crystal & symmetry & case & functional & remark & result \\
\hline
YNiS3 & Pnma & -2% biaxial strain in the (001) plane & r²SCAN & - & electronic DOS in a window of about ±0.4 eV centered on the Fermi energy 0.429 states/eV per atom \\
trigonal Ta4V6SnSi (tantalum vanadium tin silicide) & P-3m1 & - & LDA & - & electronic DOS in a window of about ±0.4 eV centered on the Fermi energy 1.074 states/eV per atom \\
monoclinic WNb3S7Te & Pm & biaxial ε∥ = -1.2%, (001) plane & rev-vdW-DF2 & - & electronic DOS in a window of about ±0.4 eV centered on the Fermi energy 0.658 states/eV per atom; total energy per atom referenced to zero strain 4.507 meV atom⁻¹; mean in-plane stress (negative in compression) -2.690 GPa \\
Ti2CrCN2 & Fmm2 & at 8 GPa & PBEsol & - & electronic DOS in a window of about ±0.4 eV centered on the Fermi energy 0.345 states/eV per atom; largest local magnetic moment (spin contribution) 1.791 μB \\
monoclinic Sc5GeSeS4 & C2/m & - & TM & - & electronic DOS in a window of about ±0.4 eV centered on the Fermi energy 0.221 states/eV per atom \\
Pt3ZrTeSe7 & P3m1 & -3% uniaxial strain along [11-20] & HSE06+D3(BJ) & - & electronic DOS in a window of about ±0.4 eV centered on the Fermi energy 0.087 states/eV per atom \\
trigonal MoTi2SnS8 (molybdenum titanium tin sulfide) & P3m1 & - & r²SCAN & - & electronic DOS in a window of about ±0.4 eV centered on the Fermi energy 0.259 states/eV per atom \\
orthorhombic TaW3S4Se4 & Imm2 & - & r2SCAN+D3(BJ) & - & electronic DOS in a window of about ±0.4 eV centered on the Fermi energy 0.264 states/eV per atom \\
Sr2Fe3O5 & Cmmm & spins alternating (100) planes & PBEsol & - & electronic DOS in a window of about ±0.4 eV centered on the Fermi energy 0.656 states/eV per atom; largest local magnetic moment (spin contribution) 2.842 μB; ΔE relative to the FM-initialized calculation 30.95 meV per Fe atom \\
orthorhombic CaAuGa intermetallic & Pnma & under +1.8% shear between [001] and [100] & optPBE-vdW & - & electronic DOS in a window of about ±0.4 eV centered on the Fermi energy 0.503 states/eV per atom \\
orthorhombic La2Fe4AsPN2 & Amm2 & ferromagnetic & HSE06 & doubtful: it relaxed to a cell whose proportions differ from the given one's by over 8% & electronic DOS in a window of about ±0.4 eV centered on the Fermi energy 0.177 states/eV per atom; spin polarisation in the vicinity of the Fermi level -68.27 %; largest local magnetic moment (spin contribution) 3.251 μB \\
rhombohedral In5AsAlP7 & R3m & -3% equibiaxial strain in (0001), other strain components zero & OFR2 & - & electronic DOS in a window of about ±0.4 eV centered on the Fermi energy 0.169 states/eV per atom \\